Q: What does HSE06 give for Cs3KAc4Cl16 [R-3m]?
A: The cell volume per atom is 34.1 Å3/atom.